Calculated properties

formula; space group; theory; remark; result
NbHfP; Pnma, #62; r²SCAN; -; "average QTAIM atomic volume of Hf 14.7 Å3; average QTAIM atomic volume of Nb 16.3 Å3; average QTAIM atomic volume of P 19.3 Å3"
VTiCAs; P6_3mc, #186; r²SCAN; -; "L* (CIELAB colour) 76; color coordinate a* 2; b* coordinate in CIELAB colour space 8; CIELAB chroma C* 8"
Ta2CuS4; P3m1, #156; r²SCAN+rVV10; metallic, and in good metals electrons carry most of the heat; "B/G ratio 1.86; P-wave velocity V_P 4.11 km/s; transverse sound velocity 2.30 km/s; mean sound speed 2.56 km/s; Θ_D 293 K; amorphous limit of the lattice thermal conductivity 0.72 W/m-K"
C11H13BrO; P2_1, #4; r²SCAN+rVV10; -; "absolute value of the nuclear quadrupole coupling constant of bromine 541 MHz; highest Br NQR frequency 271 MHz"
V2Sc; I4/mmm, #139; r²SCAN; -; "interband ε_2 at 0.5 eV 33; interband ε_2 at 0.75 eV 24; interband ε_2 at 1 eV 25; interband ε_2 at 1.25 eV 20; interband ε_2 at 1.5 eV 19; interband ε_2 at 2 eV 25"
La2NI3; C2/m, #12; HSE06; -; theoretical bandgap energy 2.34 eV
Ni6Zr3Si2; Im-3m, #229; r²SCAN; -; "average partial charge on zirconium by Bader partitioning 1.41 e; average partial charge on nickel by Bader partitioning -0.57 e; average partial charge on silicon by Bader partitioning -0.41 e"
Ta6MoPd; I4/mmm; r²SCAN; -; "shortest Ta–Mo bond length 2.80 Å; shortest Ta–Pd bond length 2.80 Å; d_NN(Ta–Ta) 2.83 Å"
AlRuY; Pnma, #62; r²SCAN; -; "unscreened Drude plasma energy 3.82 eV; lowest principal unscreened plasma frequency 3.25 eV; lowest bulk plasmon energy 15.35 eV; plasmonic FOM (−Re ε/Im ε) at 633 nm 0.07; solar energy absorption of an opaque layer 38 %; visible light transmittance of a 10 nm film 18 %"
Ta2Ge; I4/mcm, #140; r²SCAN; metallic, and in good metals electrons carry most of the heat; "electronic thermal conductivity from the Wiedemann–Franz law at 300 K 13 W/m-K; B/G ratio 2.21; P-wave velocity V_P 4.90 km/s; transverse sound velocity 2.60 km/s; mean sound speed 2.91 km/s; Θ_D 339 K; amorphous limit of the lattice thermal conductivity 0.86 W/m-K"
PtMn2Zr6; Immm, #71; r²SCAN; -; E_form -0.23 eV/atom
BiAuCu4; F-43m, #216; r²SCAN; -; "reflectivity (450 nm) 58 %; reflectivity (550 nm) 63 %; reflectivity (633 nm) 66 %; reflectivity (650 nm) 66 %"
Sn2Ba3Sb4; C2/m, #12; HSE06; -; theoretical bandgap energy 0.00 eV
BaCsPS4; Pnma, #62; r²SCAN+rVV10; -; valence-band separation E_v1 − E_v2 0.00 eV
TaCrBa2O6; Fm-3m, #225; r²SCAN+U; -; E_form -3.18 eV/atom
Al4NiBa; Pmma, #51; r²SCAN; -; "real part of the dielectric constant at a wavelength of 633 nm 3.4; Im(ε) at 633 nm 21"
Pt9Ca3B2As; P-3m1, #164; r²SCAN; -; "reflectivity (450 nm) 52 %; reflectivity (550 nm) 63 %; reflectivity (633 nm) 59 %; reflectivity (650 nm) 59 %"
ZnBaOSe; P3m1, #156; r²SCAN; -; "B/G ratio 2.52; P-wave velocity V_P 4.01 km/s; transverse sound velocity 2.04 km/s; mean sound speed 2.29 km/s; Θ_D 240 K; amorphous limit of the lattice thermal conductivity 0.56 W/m-K"
AsHSe2; P-1, #2; r²SCAN+rVV10; -; theoretical smallest valence-to-conduction band separation at the same k-point 0.34 eV
AgPd3Ba2; R-3m, #166; r²SCAN; -; "real part of the dielectric constant at a wavelength of 633 nm 1.1; Im(ε) at 633 nm 16"
ordered Y2SbTe0.5Se0.5; P2/m, #10; r²SCAN+rVV10; -; "average QTAIM atomic volume of Y 16.8 Å3; average QTAIM atomic volume of Sb 40.9 Å3; average QTAIM atomic volume of Te 40.1 Å3; average QTAIM atomic volume of Se 34.6 Å3"
NbMnSr2O6; I4/m, #87; r²SCAN+U; -; B_0 157 GPa
SnMgLa2O6; P2_1/c, #14; r²SCAN; -; valence-band separation E_v1 − E_v2 0.08 eV
Au3K3As2; R-3m, #166; r²SCAN+rVV10; -; m_e* 0.24 mₑ
Ag3Cl4F; Cc, #9; HSE06; -; theoretical smallest valence-to-conduction band separation at the same k-point 0.98 eV
Au2Cu4Pt; I4/mmm, #139; r²SCAN; -; "interband ε_2 at 0.5 eV 88; interband ε_2 at 0.75 eV 59; interband ε_2 at 1 eV 29; interband ε_2 at 1.25 eV 26; interband ε_2 at 1.5 eV 20; interband ε_2 at 2 eV 14"
Ag2Pd4Ca; I4/mmm, #139; r²SCAN; -; "real part of the dielectric constant at a wavelength of 633 nm -0.86; Im(ε) at 633 nm 14"
Ba2CsI5; Immm, #71; r²SCAN+rVV10; -; m_e* 0.78 mₑ
RuVNbTa; P4mm, #99; r²SCAN; -; "electric field gradient (EFG) V_zz at ruthenium nuclei -4.26 ×10²¹ V/m²; asymmetry parameter of the electric field gradient at Ru 0.00; absolute value of the nuclear quadrupole coupling constant of ruthenium 47.4 MHz; highest Ru NQR frequency 14.2 MHz"
Ni8Zr3Mg; R3m, #160; r²SCAN; -; "electron occupation of the 4d subshell per zirconium atom 3.2; occupied Zr 4d band center relative to the Fermi level -2.72 eV; electron occupation of the 3d subshell per nickel atom 8.8; occupied Ni 3d band center relative to the Fermi level -2.22 eV"
Ca2Si; P63/mmc; r²SCAN; -; "electron occupation of the 3p subshell per silicon atom 4.4; occupied Si 3p band center relative to the Fermi level -1.83 eV"
Ru2Rb3O6; R3, #146; r²SCAN; -; E_form -1.44 eV/atom